DFT results

With DFT (PBEsol), we obtain for LuSc4N5 in I4/m a bulk modulus of 206 GPa.

Calculations on Hf3Si3P8 in Imm2 with DFT-LDA yield a volume of 19 Å³/atom.

With DFT (PBE), we obtain for Nb6Fe16Si7 in Fm-3m a volume of 12 Å³/atom.

With DFT (PBE), we obtain for Pb5SSeTe3 in I4mm a lattice constant a of 4.538 Å, a lattice constant c of 31.96 Å, a density of 7.720 g/cm³ and a mean distance to the nearest neighbour of 3.082 Å.